RPBE//r2SCAN+rVV10 gives the reaction 1/2 Cl2(g) → Cl(surface) on Cl-adsorbed Ag(100) (θ = 0.8 Cl/nm², initially adsorbate-free surface) (1.33 nm² cell) (remark: r2SCAN+rVV10 missed its lab check) an average ΔE of reaction over the coverage range from zero to the present coverage of -1.37 eV.
r2SCAN+rVV10 gives the reaction HF(g) → HF(surface, split or whole) on restructured bare (001) surface of monoclinic HfO₂ following uptake of 5.7 HF per nm² (1.05 nm² cell) (remark: not checked against measurements; a rebuilt layer, which a real surface needn't reach) an average ΔE of reaction over the coverage range from zero to the present coverage of -2.27 eV and a mean reaction energy between 2.8 nm⁻² and this coverage of -1.98 eV.
RPBE//r2SCAN+rVV10 predicts that the reaction O(surface) + 2 HF(g) → 2 F(surface) + H2O(g) on fluorinated rutile SnO₂(110) (4.7 terminal F/nm², 4.7 bridging F/nm²) after replacement of 4.7 O/nm² with 2 F each (1.29 nm² cell) (remark: not checked against measurements; a rebuilt layer, which a real surface needn't reach; sensitive to the slab's thickness) has an average ΔE of reaction over the coverage range from zero to the present coverage of -0.21 eV and a mean reaction energy between 3.1 nm⁻² and this coverage of -0.06 eV.
rev-vdW-DF2//r2SCAN+rVV10 predicts that the reaction HCl(g) → Cl(surface) + 1/2 H2(g) on Cl-adsorbed Cu(110) (θ = 16.7 Cl/nm², initially adsorbate-free surface) (0.72 nm² cell) (remark: r2SCAN+rVV10 missed its lab check; a rebuilt layer, which a real surface needn't reach) has an average ΔE of reaction over the coverage range from zero to the present coverage of -0.63 eV.
RPBE//r2SCAN+rVV10 predicts that the reaction O(surface) + 2 HF(g) → 2 F(surface) + H2O(g) on initially bare rutile TiO2(110), after replacing 2.6 O per nm² by 2 F each (1.15 nm² cell) (remark: not checked against measurements; sensitive to the slab's thickness) has an average ΔE of reaction over the coverage range from zero to the present coverage of -1.28 eV and a mean reaction energy between 1.7 nm⁻² and this coverage of -0.96 eV.
RPBE//r2SCAN+rVV10 gives the reaction HBr(g) → Br(surface) + 1/2 H2(g) on initially bare Si(100), with buckled dimers (p(2×2)), after adsorbing 1.7 Br per nm² (1.18 nm² cell) (remark: r2SCAN+rVV10 missed its lab check on metals) an average ΔE of reaction over the coverage range from zero to the present coverage of -1.52 eV.
r2SCAN+rVV10 gives the reaction O(g) → O(surface) on initially bare Al(110), after adsorbing 17.8 O per nm² (0.90 nm² cell) (remark: this method missed its lab check; a rebuilt layer, which a real surface needn't reach) an average ΔE of reaction over the coverage range from zero to the present coverage of -7.86 eV.
r2SCAN+rVV10 gives the reaction HCl(g) → HCl(surface, split or whole) on initially bare wurtzite ZnO(101̄0) slab with 8.9 adsorbed HCl per nm² (1.34 nm² cell) (remark: not checked against measurements; a rebuilt layer, which a real surface needn't reach) an average ΔE of reaction over the coverage range from zero to the present coverage of -1.75 eV and a mean reaction energy between 6.0 nm⁻² and this coverage of -1.17 eV.
HSE06//r2SCAN+rVV10 gives the reaction O(surface) + 2 HBr(g) → 2 Br(surface) + H2O(g) on initially bare bixbyite-type In₂O₃(111) after O → 2 Br exchange at 5.1 O sites per nm² (1.78 nm² cell) (remark: not checked against measurements; a rebuilt layer, which a real surface needn't reach) an average ΔE of reaction over the coverage range from zero to the present coverage of -1.91 eV and a mean reaction energy between 3.4 nm⁻² and this coverage of -1.07 eV.
rev-vdW-DF2//r2SCAN+rVV10 predicts that the reaction NH2(surface) + HF(g) → F(surface) + NH3(g) on amorphous Si₃N₄ with NH₂ and NH (rearranged, 2.6 NH₂/nm² replaced by F) (1.16 nm² cell) (remark: not checked against measurements; its edge-sharing tetrahedra may be unusually reactive; one patch of a glass that a learned potential made) has an average ΔE of reaction over the coverage range from zero to the present coverage of -0.91 eV and a mean reaction energy between 1.7 nm⁻² and this coverage of -0.82 eV.
RPBE//r2SCAN+rVV10 predicts that the reaction O(surface) + Cl2(g) → 2 Cl(surface) + 1/2 O2(g) on initially clean amorphous InGaZnO₄ with 1.7 O atoms per nm² each replaced by 2 Cl (1.16 nm² cell) (remark: not checked against measurements; one patch of a glass that a learned potential made) has an average ΔE of reaction over the coverage range from zero to the present coverage of -1.58 eV.
RPBE//r2SCAN+rVV10 gives the reaction H2S(g) → S(surface) + H2(g) on S-covered NiAl(110) at a coverage of 13.0 S atoms/nm², starting from the clean surface (0.92 nm² cell) (remark: r2SCAN+rVV10 missed its lab check; a rebuilt layer, which a real surface needn't reach) an average ΔE of reaction over the coverage range from zero to the present coverage of -0.66 eV.
r2SCAN+rVV10 predicts that the reaction 1/2 Cl2(g) → Cl(surface) on Cl-adsorbed Mo(100) (θ = 10.1 Cl/nm², initially adsorbate-free surface) (0.79 nm² cell) (remark: this method missed its lab check; r2SCAN+rVV10's magnetism here may be an artefact) has an average ΔE of reaction over the coverage range from zero to the present coverage of -3.05 eV and a mean reaction energy between 7.6 nm⁻² and this coverage of -2.37 eV.
r2SCAN+rVV10 predicts that the reaction S(surface) + HCl(g) + 1/2 H2(g) → Cl(surface) + H2S(g) on monolayer MoS₂ with 5.7 S per nm² replaced by Cl (1.40 nm² cell) (remark: not checked against measurements; a rebuilt layer, which a real surface needn't reach) has an average ΔE of reaction over the coverage range from zero to the present coverage of 1.48 eV and a mean reaction energy between 2.9 nm⁻² and this coverage of 1.30 eV.
RPBE//r2SCAN+rVV10 gives the reaction H(g) → H(surface) on H-covered AlN(101̄0) at a coverage of 4.3 H atoms/nm², starting from the clean surface (0.93 nm² cell) (remark: not checked against measurements) an average ΔE of reaction over the coverage range from zero to the present coverage of -3.07 eV.
rev-vdW-DF2//r2SCAN+rVV10 predicts that the reaction O(surface) + 2 HF(g) → 2 F(surface) + H2O(g) on SiO₂(0001) (α-quartz, initially bare, Si-O-Si terminated) after O → 2 F substitution at 7.0 sites/nm² (1.44 nm² cell) (remark: not checked against measurements; a rebuilt layer, which a real surface needn't reach) has an average ΔE of reaction over the coverage range from zero to the present coverage of -1.30 eV and a mean reaction energy between 4.9 nm⁻² and this coverage of -0.70 eV.